## SiO<sub>2</sub>(101) (α-cristobalite, 4.9 single silanols/nm²), band of the Ge-O stretch of OH bonded to Ge (mixed with the motion of the slab's own bonds; the lower in wavenumber of 2 such; one mode per cell) at the reacting site after the step Ge-O-H* + Hf(NMe2)4 → Ge-O-Hf(NMe2)3* + HNMe2 (earlier: GeCl4 binds at O-H and loses Cl as HCl, then H2O replaces the grafted group's Cl with OH, releasing HCl (three times)), 1.6 nm² cell
r2SCAN+rVV10 results
remark: such values missed their lab check in r2SCAN+rVV10; the product may have lower forms; less sure, as it couples to atoms that were held
harmonic wavenumber: 710 cm-1
harmonic wavenumber with D in place of H: 702 cm-1